Simulation summary

* Li1 Pd3 (Pm-3m, cubic), (111) surface plane: the study of adsorption in BEEF-vdW (on RPBE's structures) BEEF-vdW ensemble spread of the H* binding energy 0.11 eV, BEEF-vdW ensemble spread of the S* binding energy 0.20 eV, σ_BEEF-vdW(ΔE_ads(H) − ΔE_ads(S)) 0.12 eV
* W3B2 (Fddd), (001) surface, slab: large: the study of adsorption in BEEF-vdW (on RPBE's structures) BEEF-vdW ensemble spread of the H* binding energy 0.10 eV, BEEF-vdW uncertainty in the adsorption energy of OH 0.30 eV, Bayesian error estimate (BEEF-vdW) for the difference in hydrogen and OH adsorption energies 0.38 eV